Compound  Symmetry  Method  Distance to the next valence band [eV]
FrNbCl6  #15  r2SCAN+rVV10  0.00
Cs4V2O3S4  #62  r2SCAN+rVV10  0.00